r²SCAN+rVV10 predicts that Cs₂DyAg₃Te₄ (space group Pnma) has a shear modulus of 14 GPa and a Young's modulus of 38 GPa.